Computed values

ZrWO5 (I4mm), at 3 GPa by PBEsol => volumetric change -2.283 %
Sn3N4 (P31c) by PBE => ρ 5.616 g/cm³, mean distance to the closest neighbouring atom 2.050 Å, cell length a 9.199 Å, c-axis length 6.651 Å, average Sn-site bond length (4 nearest neighbors) 2.061 Å; vs experimental value: Sn3N4 (γ, spinel, Fd-3m): density 7.42 g/cm³